Zr2N2O (space group C2/m), (010)-oriented surface, film 8.5 angstroms in thickness
functional: DFT-r2SCAN
electron affinity (EA): 2.9 eV

MnRhSb (space group F-43m), (110) surface, 8.5 Å film
functional: DFT-PBEsol
magnetic moment per atom: 1.3 μB/atom